{"compound": "Hf3Pd5", "space_group": "P4/mmm", "method": "r2SCAN", "N(EF) [per eV per atom]": 0.44}
{"compound": "monoclinic S12Ta7", "space_group": "C2/m", "method": "r2SCAN+rVV10", "N(EF) [per eV per atom]": 0.39}
{"compound": "orthorhombic In4PtSc", "space_group": "Cmcm", "method": "r2SCAN", "N(EF) [per eV per atom]": 0.26}
{"compound": "tetragonal CuPd9Sc2", "space_group": "P4/mmm", "method": "r2SCAN", "N(EF) [per eV per atom]": 0.96}
{"compound": "orthorhombic AlIrTi6", "space_group": "Amm2", "method": "r2SCAN", "N(EF) [per eV per atom]": 0.52}
{"compound": "orthorhombic Ge2PbSr2", "space_group": "Cmmm", "method": "r2SCAN", "N(EF) [per eV per atom]": 0.33}
{"compound": "Pd8TeSe2", "space_group": "C2/m", "method": "r2SCAN", "N(EF) [per eV per atom]": 0.48}
{"compound": "YCo2B2C", "space_group": "I4/mmm", "method": "r2SCAN", "N(EF) [per eV per atom]": 0.40}
{"compound": "PdSe2", "space_group": "Pnnm", "method": "r2SCAN", "N(EF) [per eV per atom]": 0.58}
{"compound": "La8IrAu2C", "space_group": "P-1", "method": "r2SCAN", "N(EF) [per eV per atom]": 0.89}
{"compound": "Sc3Hf", "space_group": "Imm2", "method": "r2SCAN", "N(EF) [per eV per atom]": 0.95}
{"compound": "orthorhombic AgPd5Pt6", "space_group": "Immm", "method": "r2SCAN", "N(EF) [per eV per atom]": 1.57}
{"compound": "monoclinic Au3CuZn", "space_group": "C2/c", "method": "r2SCAN", "N(EF) [per eV per atom]": 0.26}
{"compound": "monoclinic Ir4MnRh", "space_group": "C2/m", "method": "r2SCAN", "N(EF) [per eV per atom]": 0.87}
{"compound": "orthorhombic LaNi2O8Sr3", "space_group": "Amm2", "method": "r2SCAN+U", "N(EF) [per eV per atom]": 0.071}
{"compound": "Hf2Zr3N4", "space_group": "P-3m1", "method": "r2SCAN", "N(EF) [per eV per atom]": 0.45}